Calculated properties

Formula, System, Method, Remark, Mean H-Si ICOHP (added H bonded to 1 Si) [eV], Mean H-Si bond order ICOBI (added H bonded to 1 Si)
clean p(2×2)-reconstructed Si(100) surface with asymmetric (buckled) dimers after uptake of 0.8 HBr/nm², cell area 1.18 nm², r2SCAN+rVV10, from a provisional projection, -6.09, 0.94